DFT results

Within RPBE//r2SCAN+rVV10, the removal of one surface atom as GeBr(g) on Ge(110) with top-site H termination (one H per top Ge atom) and 6.6 Br per nm² substituted for H (1.36 nm^2 surface supercell) (remark: not checked against measurements; an upper bound) is found to have a minimum removal energy over the sites sampled, any ligands coming from the surface of 2.21 eV.